{"compound": "SeF", "space_group": "P1", "method": "r²SCAN+rVV10", "average QTAIM atomic volume of Se [Å3]": 26.2, "average QTAIM atomic volume of F [Å3]": 16.0}
{"compound": "Cs₃HgH₅", "space_group": "I4/mcm", "method": "DFT-r2SCAN", "average QTAIM atomic volume of Cs [Å3]": 40.1, "average QTAIM atomic volume of Hg [Å3]": 30.4, "average QTAIM atomic volume of H [Å3]": 14.4}
{"compound": "YFeIr", "space_group": "Imma", "method": "DFT-r2SCAN", "average QTAIM atomic volume of Y [Å3]": 14.3, "average QTAIM atomic volume of Fe [Å3]": 14.1, "average QTAIM atomic volume of Ir [Å3]": 23.5}
{"compound": "Ba₆Pd₂S", "space_group": "P2₁/c", "method": "DFT-r2SCAN", "average QTAIM atomic volume of Ba [Å3]": 42.6, "average QTAIM atomic volume of Pd [Å3]": 50.3, "average QTAIM atomic volume of S [Å3]": 36.0}
{"compound": "C₁₆H₁₃BrFN₃O₂S", "space_group": "P1̄", "method": "r²SCAN+rVV10", "average QTAIM atomic volume of F [Å3]": 15.9}
{"compound": "Ti₅Pd₉P₇", "space_group": "Amm2", "method": "DFT-r2SCAN", "average QTAIM atomic volume of Ti [Å3]": 9.9, "average QTAIM atomic volume of Pd [Å3]": 15.9, "average QTAIM atomic volume of P [Å3]": 16.0}
{"compound": "Cr₃Fe₂Si₂", "space_group": "R3m", "method": "DFT-r2SCAN", "average QTAIM atomic volume of Cr [Å3]": 10.3, "average QTAIM atomic volume of Fe [Å3]": 11.4, "average QTAIM atomic volume of Si [Å3]": 12.3}
{"compound": "Mg₃RhPd₂Ga₃", "space_group": "P6̄2m", "method": "DFT-r2SCAN", "average QTAIM atomic volume of Mg [Å3]": 5.8, "average QTAIM atomic volume of Rh [Å3]": 22.1, "average QTAIM atomic volume of Pd [Å3]": 25.7, "average QTAIM atomic volume of Ga [Å3]": 17.8}
{"compound": "ordered Mg₀.₅Zn₀.₅Ag", "space_group": "I4̄m2", "method": "DFT-r2SCAN", "average QTAIM atomic volume of Mg [Å3]": 6.0, "average QTAIM atomic volume of Ag [Å3]": 21.9, "average QTAIM atomic volume of Zn [Å3]": 16.9}
{"compound": "Sc3RhC4", "space_group": "Immm", "method": "DFT-r2SCAN", "average QTAIM atomic volume of Sc [Å3]": 9.5, "average QTAIM atomic volume of Rh [Å3]": 16.1, "average QTAIM atomic volume of C [Å3]": 12.0}
{"compound": "BaMgBi3", "space_group": "Pbcm", "method": "r²SCAN+rVV10", "average QTAIM atomic volume of Ba [Å3]": 29.0, "average QTAIM atomic volume of Mg [Å3]": 8.1, "average QTAIM atomic volume of Bi [Å3]": 43.2}
{"compound": "CrMoF₅", "space_group": "P2₁/c", "method": "r²SCAN+U", "average QTAIM atomic volume of Cr [Å3]": 11.7, "average QTAIM atomic volume of Mo [Å3]": 13.2, "average QTAIM atomic volume of F [Å3]": 15.0}